First-principles data

| Compound | Symmetry | Method | Computed lowest direct bandgap [eV] |
|---|---|---|---|
| monoclinic RbFeO(SO$_4$) | P2$_1$ | DFT-r2SCAN | 2.32 |